r²SCAN+rVV10, with independent particles gives hexagonal Ag1 Hg1 Nd1 (P-6m2) an imaginary refractive index k of the film at 365 nm of 2.32 and a refractive index n of the film at 365 nm of 1.64.
r²SCAN, for the best-conducting or the mean polarisation predicts that monoclinic C3 Hf4 (C2/m) (wavelength: 633, thickness: 10) (remark: above a zero of ε1 at 1.07 eV that is too damped to count) has a lowest plasmon energy for the most conductive or the average polarisation of 17.91 eV.
Boltzmann equation in r²SCAN, with Y's mass set to 45 predicts that cubic La3 O6 Y1 (Ia-3) (temperature: 300, grain: 20, mass of: Y, mass: 45.0) has an orientation-averaged phonon thermal conductivity at room temperature from the Boltzmann transport equation using r²SCAN and a modified mass for one element of 6.19 W/m·K, a phonon thermal conductivity κph in the highest-κ direction at room temperature, from the Boltzmann equation with r2SCAN and a modified mass for one element of 6.19 W/m·K, a lowest directional κL at room temperature (r2SCAN, phonon BTE, mass of one element altered) of 6.19 W/m·K, a κ_lat anisotropy ratio (max/min) at room temperature from the r2SCAN phonon BTE with mass substitution on a single element of 1.00, an isotopically pure average lattice thermal conductivity at room temperature (r2SCAN, BTE, one element's mass changed) of 6.19 W/m·K and a r²SCAN BTE mode-averaged phonon linewidth normalized by frequency at room temperature with mass substitution on one element of 2.07 %.
r2SCAN meta-GGA gives the (20-1) surface of Ni6Zn5Al (P2/m) (no spin) a work function Φ of 4.86 eV.
r2SCAN meta-GGA predicts that the (112) facet of orthorhombic Al1 Co2 Sc2 (Immm) has a work function Φ of 3.89 eV.
r²SCAN, intrinsic part, bands filled at 300 K gives MAX-phase Mo2GaC a collinear spin Hall conductivity from r2SCAN with spins parallel to the spin current of 32 ħ/e S/cm and a spin Hall conductivity (r2SCAN) of -196 ħ/e S/cm.
r2SCAN meta-GGA gives orthorhombic Fe1 Ge1 Ta1 (Pnma) (non-spin-polarized) an E_f of -0.17 eV per atom.
r2SCAN meta-GGA gives Li2PdH2 (I4/mmm) a r2SCAN square-wire resistivity ρ (w = 8 nm, T = 300 K, any SOC correction included) of 26.5 uOhm cm, an electron Drude lifetime τD at room temperature from r2SCAN, with spin–orbit correction if any of 42.7 fs, a Ziman resistivity ρe-ph at T = 77 K of 0.79 uOhm cm, a plasma frequency ωp (r²SCAN, with any spin-orbit correction) of 3.25 eV, a (1/ρ)(dρ/dT) of the phonon-limited resistivity at room temperature in r2SCAN with any SOC correction of 0.559 % per K and a resistivity anisotropy ρ_max/ρ_min (r2SCAN, with any spin-orbit correction) of 18.30.
r2SCAN meta-GGA gives the (010) facet of monoclinic yttrium dititanate (P21/c) a surface energy per unit area of 1.13 J/m^2.
r2SCAN meta-GGA predicts that the (211) facet of tetragonal B2 Nb5 Si1 (I4/mcm) has a surface energy per unit area of 2.90 J/m^2.
HSE06, with r²SCAN's spin-orbit correction predicts that tetragonal Cd1 Cs2 Se4 Sn1 (I-42m) has a calculated photodiode band gap of 2.54 eV.
r²SCAN+DMFT at 600 K with no U on the anions, paramagnetic, from the conductivity under 0.5 eV gives tetragonal O1 Sc1 Ti1 (P4/nmm) a plasma energy from the DMFT conductivity integrated up to 0.5 eV of 4.20 eV.